Simulation summary

According to GGA-PBE, aluminum on the zinc site (site 4 of 4) in MgCuZn₄O₆ in P3m1 (doped with 8.33% aluminum) has a net spin magnetization integrated over the cell of 1.948 μB and a largest single-site spin moment (m_max) of 0.449 μB. According to HSE, zinc-blende indium mononitride(110) surface (d_slab = 7.1 Å) has an ionization potential (IP) of 5.91 eV. According to HSE, a two-dimensional structure of BiInSe₂Te in R3m (layer count 3) (remark: doubtful) has a CBM depth below vacuum of 4.97 eV. At the HSEsol level, a neutral magnesium vacancy defect (site 2 of 4) in Mg₄SnGeSi₂N₈ in P1 (supercell of 32 atoms) shows a calculated max. energy gap near EF of 2.406 eV, a calculated E_gap (HOMO-LUMO) of 0.254 eV, a net spin magnetization integrated over the cell of 2 μB and a largest single-site spin moment (m_max) of 0.463 μB.